Simulation summary

| Crystal | System | Theory | Remark | Result |
|---|---|---|---|---|
| gaseous GaF3(CO) | name: carbonyltrifluorogallium | binary-encounter-Bethe (BEB) theory on Hartree-Fock orbitals with an ωB97M-V threshold | not checked against measurements; its ionization threshold is unsure | electron-impact total ionization cross section (TICS) at 15 eV 0.0546 Å² |
| reaction Ni(iPr-dad)* → Ni* + iPr-dad* on Ni/Si-terminated NiSi(010) (axes b < a < c) | iPr-dad: 1,4-diisopropyl-1,4-diazabutadiene | harmonic transition-state theory on r2SCAN+rVV10//rev-vdW-DF2 | the same calculation in rev-vdW-DF2 missed its lab check on barriers; the surface itself rearranges | log10 k<sub>f</sub>(200 °C) in s⁻¹ 6.8; log10 k<sub>f</sub>(300 °C) in s⁻¹ 7.8; log10 k<sub>f</sub>(400 °C) in s⁻¹ 8.5 |
| amorphous In-Ga-Zn-O (In:Ga:Zn = 10:1:1) | In atom (bonded to 5 O at 2.04 to 2.55 Å), defect-free quenched configuration #7 | LAK on r2SCAN geometries | such values missed their lab check, which had only other elements; a learned potential made the glass | C_Q (e²qQ/h) of ¹¹⁵In 303 MHz |
| reactant complex of the gas-phase ligand exchange TaH3Cp2 + AlH3 → TaH4Cp + AlH2Cp | in the singlet electronic state | ωB97X-D3(BJ) | - | Al-C internuclear distance for the bond formed in going from reactants to products 3.18 Å; MBO(Al–C) for the bond formed during the reaction 0.03 |
| rutile GeO2 (P42/mnm) with Nb on 2.08% of the Ge sites (7.5×10²⁰ cm⁻³) | periodic array of neutral dopants, at the undoped r2SCAN lattice, no spin-orbit coupling | r2SCAN | not checked against measurements | ε̄_d(min) − E<sub>V</sub> of the Nb d level in the conduction band, minority spin 4.42 eV; minority-spin Nb d conduction-band level bottom above the VBM 4.20 eV; E<sub>top</sub> of the minority-spin Nb d conduction-band level − E<sub>VBM</sub> 4.70 eV; occupancy of the minority-spin Nb d level in the conduction band 0.0 %; share on Nb of the minority-spin Nb d level in the conduction band 66 % |
| gas-phase protolysis MoCp2Cl2 + HCOOH → Mo(HCOO)Cp2Cl + HCl | - | ωB97M-V//ωB97X-D3(BJ) | spin-contaminated | Eckart tunnelling factor κ at 100 °C for the highest TS 1; Eckart tunnelling factor κ at 200 °C for the highest TS 1; Eckart tunnelling factor κ at 300 °C for the highest TS 1; Eckart tunnelling factor κ at 400 °C for the highest TS 1 |
| hydroxylated rutile SnO2(110), with 4.7 terminal OH and 4.7 bridging OH per nm² | ordered monolayer of the aminosilane C12H29NSi (O-H* + R-SiMe2(NMe2) → O-SiMe2R* + HNMe2, R = octyl), 3.11 molecules/nm², 2 per cell | optB88-vdW on rev-vdW-DF2 geometries | this kind of calculation missed its lab check; sensitive to the slab's thickness; such changes were mostly too negative | coating-induced work function change Δφ from the vacuum level shift under flat-band conditions -0.39 eV |
| bixbyite In<sub>2</sub>O<sub>3</sub> | P<sub>O</sub>, charge +2, spin 1/2, about C1 symmetry, nucleus: In with 6 O at 2.10 to 2.26 Å, 3.26 Å from the atom with the most spin | HSE06 | this charge is never the stable one; the isotropic part lacks core polarization | ¹¹⁵In isotropic hyperfine constant 35.1 MHz; ¹¹⁵In anisotropic HF coupling A<sub>aniso</sub> (A∥ = A<sub>iso</sub> + 2A_aniso) 3.14 MHz |